| formula | space group | case | theory | remark | isotropic hyperfine parameter a(⁶⁹Ga) [MHz] | axial hyperfine coupling constant b of ⁶⁹Ga (with A∥ = a + 2b) [MHz] |
|---|---|---|---|---|---|---|
| wurtzite GaN | P63mc | Mn on Ga's site next to Sc on Ga's site, charge 0, spin 2, about Cs symmetry, nucleus: Ga with 4 N at 1.93 to 1.96 Å, 3.22 Å from the atom with the most spin, mean of 2 alike | r²SCAN on HSE06 geometries | the isotropic part lacks core polarization; in a test radical the isotropic part was over 25% off the all-electron value | 22.8 | 1.52 |